Simulation summary

Crystal & Space group & Case & Method & Result \\
\hline
Cs₂PbGeBr₆ & Fm-3m & lattice fixed to that of Cs₂PbGeCl₆ & GGA-PBEsol & mean NN distance 2.872 Å; average of the 2 shortest interatomic distances from the Br site 2.707 Å \\
Cs₂Te₃ & Cmc2₁ & [100], [010] shear strain component = +2.25% & r²SCAN & mean NN distance 3.222 Å; shortest Cs–neighbor distance in the first coordination shell 3.841 Å; d_max from Cs to its first coordination shell 4.156 Å \\
ordered Zn₀.₅Cd₀.₅O & P4/mmm & (100) biaxial strain, ε∥ = +3.6%, ε⊥ = 0 & r²SCAN & mean NN distance 2.305 Å; shortest Cd–neighbor distance in the first coordination shell 2.305 Å; d_max from Cd to its first coordination shell 2.339 Å \\
BaSrZr₂O₆ & Pmm2 & uniaxial [001] strain of +3%, laterally clamped & GGA-PBEsol & mean NN distance 2.194 Å; shortest O–neighbor distance in the first coordination shell 2.029 Å; d_max from O to its first coordination shell 2.270 Å \\
Ta₃AlC₂ MAX phase & - & (0001) biaxial strain, ε∥ = +2%, ε⊥ = 0 & GGA-PBE & mean NN distance 2.334 Å; shortest Ta–neighbor distance in the first coordination shell 2.214 Å; d_max from Ta to its first coordination shell 2.250 Å \\
La₃AlC & Pm-3m & [110], [001] shear strain component = +1.2% & GGA-PBEsol & mean NN distance 2.777 Å; shortest C–neighbor distance in the first coordination shell 2.567 Å; d_max from C to its first coordination shell 2.567 Å \\
InGa₃Al₂As₆ & C2 & [001], [010] shear strain component = +5.4% & GGA-PBE & mean NN distance 2.485 Å; shortest Al–neighbor distance in the first coordination shell 2.468 Å; d_max from Al to its first coordination shell 2.537 Å \\
ZrSiC₂ & P6₃mc & lattice fixed to that of TiSiC₂ & LDA & mean NN distance 1.859 Å; average of the 4 shortest interatomic distances from the Zr site 2.036 Å \\
SnSi₃C₂Ge₂ & Pmm2 & uniaxial [010] strain of +1.5%, laterally clamped & GGA-PBEsol & mean NN distance 2.080 Å; shortest Ge–neighbor distance in the first coordination shell 2.372 Å; d_max from Ge to its first coordination shell 2.447 Å \\
T′-lanthanum cuprate & I4/mmm & uniaxial [110] strain of +3.6%, laterally clamped & GGA-PBEsol & mean NN distance 2.224 Å; shortest La–neighbor distance in the first coordination shell 2.379 Å; d_max from La to its first coordination shell 2.379 Å \\
InAl2PAs2 & Imm2 & on the lattice of GaAl2PAs2 & GGA-PBE & mean NN distance 2.389 Å; average of the 4 shortest interatomic distances from the In site 2.558 Å \\
niobium dioxide (NbO₂) & - & freestanding sheet & GGA-PBE & mean NN distance 2.082 Å; thickness between the outermost atoms 2.355 Å; lattice parameter a 2.975 Å; average of the 6 shortest interatomic distances from the Nb site 2.082 Å \\